Computed values

monoclinic Si2OSe3 (No. 12) was studied in DFT (r2SCAN), where its electron effective mass equals 0.84 m_e. The Cl_{O} defect in cubic Ni2SiO4 (No. 227) (1 out of 16) was studied in DFT (r2SCAN), where its net spin moment of the cell equals 15 μB and its largest spin moment on one atom equals 1.659 μB. Within DFT (r2SCAN), the neutral Sr_{Ba} defect in trigonal Ba2Sr7 (No. 162) (supercell of 27 atoms) is found to have a computed gap between filled and empty levels of 0.000 eV. Within DFT (PBEsol), the S_{N} defect (next to 3 V and 3 W) in hexagonal CrV2WN4 (No. 187) (1 out of 16) is found to have a density of states within about 0.4 eV of the Fermi level of 0.519 states/eV per atom. A freestanding sheet of monoclinic NbMoS2Se2 (No. 12) (number of layers: 1) was studied in r2SCAN+D3(BJ) (remark: doubtful), where its work function equals 5.8 eV. Within r2SCAN+rVV10, a neutral Ge vacancy (site 1 of 3) in ZrNbNi2Ge4 (P4mm) (32-atom cell) is found to have a density of states within about 0.4 eV of the Fermi level of 0.531 states/eV per atom, a spin polarisation near the Fermi level of -8.79 %, a net spin moment of the cell of 4.104 μB and a largest spin moment on one atom of 0.433 μB. monoclinic V2Pt3S3Se7 (No. 8) was studied in rVV10, where its computed band gap equals 0.0 eV. Within HISS, YScN2 (P-3m1) is found to have a computed widest gap near the Fermi level of 1.438 eV and a computed gap between filled and empty levels of 1.438 eV. Within DD-r2SCANH, K substituting for Zr in orthorhombic CaZrO3 (Pnma) (1 in 8) is found to have a computed gap between filled and empty levels of 3.484 eV, a net spin moment of the cell of 3 μB and a largest spin moment on one atom of 0.765 μB. monoclinic Bi4S3 (No. 12) was studied in N12, where its density of states within about 0.4 eV of the Fermi level equals 0.219 states/eV per atom. The neutral V_{In} defect (14-fold site) in monoclinic SrAg4In8 (No. 12) (supercell of 26 atoms) was studied in MS0, where its density of states within about 0.4 eV of the Fermi level equals 0.334 states/eV per atom. Within hybrid DFT (HSE06), the neutral V_{Pd} defect (site 2 of 5) in tetragonal WPd12In3 (No. 123) (32-site supercell, all Δμ = 0 relative to the elemental phases) (remark: doubtful: it includes the strain energy of another functional's geometry) is found to have a formation energy of 1.5 eV. Sn substituting for In in Mg2CuInSe4 (Cm) (1 in 6) was studied in DFT (r2SCAN) (remark: doubtful: the moment doesn't fit the electron count, so bands are partly filled on this k-mesh), where its net spin moment of the cell equals 0.750 μB and its largest spin moment on one atom equals 0.113 μB. Within DFT (r2SCAN), the (101) facet of tetragonal Mn4FeNi5 (No. 123) (d_slab = 10.7 Å) is found to have a computed band gap of 0.0 eV. Within MS-B86bl, the (100) facet of tetragonal LaScPt2Zn (No. 119) (d_slab = 4.1 Å) is found to have a density of states within about 0.2 eV of the Fermi level of 0.803 states/eV per atom. Y2ZnIn (Fm-3m) was studied in DFT (r2SCAN), where its density of states within about 0.4 eV of the Fermi level equals 0.609 states/eV per atom. Within hybrid DFT (HSE06), the (100) surface of BaPdO3 (C2/m) (9.7 Å film) is found to have an electron affinity of 1.6 eV. Within HSEsol, the (100) facet of tetragonal Fe2PdNi (No. 139) (d_slab = 7.2 Å) is found to have a computed band gap of 0.0 eV. Within r2SCAN+D3(BJ), the In_{Hf} defect (site 2 of 2) in trigonal Hf4ZrS10 (No. 164) (1 out of 12) is found to have a lattice constant a of 3.644 Å, a lattice constant c of 29.14 Å, a mean distance from the doped site to its 6 nearest neighbours of 2.624 Å and a change in volume per atom of -0.343 %. Within DFT (r2SCAN), monoclinic Hf2VTa2C5 (No. 8) is found to have a lattice constant a of 5.492 Å, a lattice constant b of 3.174 Å, a lattice constant c of 12.98 Å, a density of 12.30 g/cm³, a mean distance to the nearest neighbour of 2.218 Å and a mean distance from Hf to its 6 nearest neighbours of 2.283 Å. Within DFT (r2SCAN), the (010) facet of triclinic Ta3W2Mo2 (No. 2) (d_slab = 11.9 Å) is found to have a density of states within about 0.2 eV of the Fermi level of 0.704 states/eV per atom. A (10-10)-oriented film of Pt (~10 Å thick, outermost Pt replaced by Ag) was studied in hybrid DFT (HSE06), where its computed band gap equals 0.0 eV. A neutral Te interstitial in Pb8Se3Te5 (P-4m2) (32-atom cell, from the pure elements) was studied in hybrid DFT (HSE06) (remark: doubtful: it includes the strain energy of another functional's geometry), where its formation energy equals 1.5 eV. The Ga_{Si} defect in tetragonal Be2SnSiP4 (No. 82) (1 out of 5) was studied in DFT (PBEsol), where its substitution energy equals 0.6 eV. tetragonal HfAlC2 (No. 123) was studied in HISS, where its computed band gap equals 0.0 eV. Within BEEF-vdW, orthorhombic TaNb5Ru6 (No. 71) is found to have a density of states within about 0.4 eV of the Fermi level of 0.728 states/eV per atom. Within TASK, tetragonal Li3PO4 (No. 121) (remark: doubtful) is found to have a hole mass (harmonic mean over directions) of 7.287 m_e. Within SevenNet-0 (machine-learned potential), Ta substituting for V in V3Te (Pm-3n) (1 in 24) is found to have a substitution energy of 0.2 eV. rhombohedral Mo3AsP2 (No. 155) was studied in SCAN (remark: doubtful: it includes the strain energy of another functional's geometry), where its energy of mixing from MoP and MoAs in the P-6m2 structure equals 15.35 meV/atom. Within GAM, the Zn_{Au} defect (site 1 of 3) in rhombohedral Ca3Au4 (No. 148) (1 out of 16) is found to have a density of states within about 0.4 eV of the Fermi level of 0.442 states/eV per atom. orthorhombic ZrHf3TaCo (No. 44) was studied in DFT (PBEsol), where its volume equals 19 Å³/atom. rhombohedral Al4Ti3O12 (No. 148) was studied in hybrid DFT (HSE06), where its lattice constant a equals 4.837 Å, its lattice constant c equals 26.09 Å, its density equals 4.180 g/cm³, its mean distance to the nearest neighbour equals 1.864 Å and its mean distance from Ti to its 6 nearest neighbours equals 1.965 Å.